Computed values

| compound | space group | case | functional | remark | net spin within the atom's Voronoi cell [electrons] |
|---|---|---|---|---|---|
| 4H-silicon carbide | - | titanium in an interstitial position (Tiᵢ), 4H polytype, charge +2, spin 1, about C3v symmetry, nucleus: C with 4 Si at 1.85 to 1.89 Å, 3.96 Å from the atom with the most spin, mean of 3 alike | r2SCAN on HSE06 geometries | - | 0.012 |
| Si (silicon) | - | substitutional palladium (PdSi), charge -1, spin 1/2, about C1 symmetry, nucleus: Si with 3 Si at 2.34 to 2.38 Å and 1 Pd at 2.36 Å, 2.36 Å from the atom with the most spin | DD-PBE0 on HSE06 geometries | not the lowest state that a search found; the ground state is unsure | 0.147 |
| monoclinic HfO2 | P21/c | In on Hf's site, charge +1, spin 1, about C1 symmetry, nucleus: Hf with 7 O at 2.04 to 2.20 Å, 2.14 Å from the atom with the most spin | PBEsol on HSE06 geometries | a lower, rearranged state exists | -0.012 |